| compound | symmetry | experiment | method | remark | result |
|---|---|---|---|---|---|
| ordered CdSnSb1.5P0.5 | No. 5 | - | HSE06 | - | computed direct band gap 0.34 eV |
| ordered Mg0.2Hg0.8Te | No. 119 | - | HSEsol | - | computed direct band gap 0.46 eV; computed electronic band gap Eg with SOC included 0.17 eV; calculated density 7.21 g/cm3; E_compound − E_competing phases 5 meV/atom |
| wurtz-stannite Li2CdGeO4 | - | - | r²SCANh | - | computed direct band gap 4.14 eV; computed electronic band gap Eg with SOC included 3.98 eV; calculated density 4.74 g/cm3; E_compound − E_competing phases -25 meV/atom |
| Li2Ga7 | No. 160 | - | HSE06 | - | computed direct band gap 0.87 eV |
| T2-MgAl2C2 | No. 164 | - | HSE06 | - | computed direct band gap 3.84 eV; calculated density 3.00 g/cm3; E_compound − E_competing phases -13 meV/atom |
| cubic double perovskite barium magnesium tungstate | - | - | HSE06 | - | computed direct band gap 4.47 eV; calculated density 7.23 g/cm3; E_compound − E_competing phases -44 meV/atom |
| orthorhombic perovskite praseodymium gallate | - | - | r²SCANh | 4f levels left out | computed direct band gap 5.56 eV |
| Li2SrSiO4 (lithium strontium orthosilicate) | No. 152 | - | HSE06 | - | computed direct band gap 6.74 eV; computed electronic band gap Eg with SOC included 6.52 eV |
| Ag2HgSiSe3S | Cm | - | HSE06 | - | computed direct band gap 1.18 eV; computed electronic band gap Eg with SOC included 1.01 eV; calculated density 5.90 g/cm3; E_compound − E_competing phases 33 meV/atom |
| Rb2BaO2 | No. 14 | - | PBE0 | - | computed direct band gap 3.40 eV; computed electronic band gap Eg with SOC included 3.38 eV; calculated density 4.30 g/cm3; E_compound − E_competing phases 13 meV/atom |
| AlSbO3 | R3m | - | HSE06 | - | computed direct band gap 4.36 eV; computed electronic band gap Eg with SOC included 4.32 eV; calculated density 5.74 g/cm3; E_compound − E_competing phases 156 meV/atom |
| zinc-blende AlP | F-43m | smallest direct gap = 3.6 eV (cubic, 4.2 K, at Γ point) | vdW-DF3-opt2 | - | computed direct band gap 3.14 eV |
| CdZnSn2Sb4 | I-4 | - | r²SCAN+rVV10 | - | computed direct band gap 0.06 eV |
| Sr6CdZr(BO3)6 | R-3 | - | HSE06 | - | computed direct band gap 5.99 eV; computed electronic band gap Eg with SOC included 5.92 eV |
| AgCuHgGeS4 | No. 82 | - | HSE06 | - | computed direct band gap 1.36 eV |
| CuZn2GaS4 | I-4 | - | HSE06 | - | computed direct band gap 2.46 eV; calculated density 4.19 g/cm3 |
| AgCl2 (silver dichloride) | No. 2 | - | HSE06 | - | computed direct band gap 0.60 eV |
| KTlBr4 | Pnna | - | HSE06+D3 | - | computed direct band gap 2.93 eV; calculated density 4.53 g/cm3; E_compound − E_competing phases -38 meV/atom |
| Sr4SbAsO | P4/nmm | - | HSE06 | - | computed direct band gap 1.69 eV |
| Cu2HgGeSe2S2 | C2 | - | HSE06 | - | computed direct band gap 0.82 eV; calculated density 5.94 g/cm3; E_compound − E_competing phases 10 meV/atom |
| Ba2ZnN2 | No. 139 | - | HSE06 | - | computed direct band gap 1.39 eV; computed electronic band gap Eg with SOC included 1.27 eV; calculated density 5.43 g/cm3; E_compound − E_competing phases -14 meV/atom |
| Y2HfO5 | No. 62 | - | HSE06 | - | computed direct band gap 4.71 eV |
| K2HgSnSe4 | No. 121 | - | HSE06 | - | computed direct band gap 2.44 eV |
| Ba3W2O9 | R-3c | - | HSE06 | - | computed direct band gap 5.07 eV |
| ZnSeO3 | Pnma | - | HSE06 | - | computed direct band gap 5.39 eV |
| sulvanite-type Cu3TaSe4 | P-43m | band gap = 2.35 eV (sulvanite) | HSE06 | - | computed direct band gap 3.03 eV; computed electronic band gap Eg with SOC included 2.43 eV |
| rock-salt calcium telluride | No. 225 | - | HSE06 | - | computed direct band gap 3.51 eV |
| InGeCl3 | No. 161 | - | HSE06 | - | computed direct band gap 4.37 eV |
| AgIn2AsS2 | No. 119 | - | r²SCAN+rVV10 | - | computed direct band gap 0.23 eV |
| Li2GeSe3 | No. 36 | - | HSE06 | - | computed direct band gap 2.88 eV |
| Li2TeO4 (lithium tellurate) | No. 91 | - | HSE06 | - | computed direct band gap 4.43 eV |
| HfV2O6 | No. 12 | - | r²SCANh | - | computed direct band gap 2.25 eV; computed electronic band gap Eg with SOC included 2.20 eV; calculated density 5.14 g/cm3; E_compound − E_competing phases 41 meV/atom |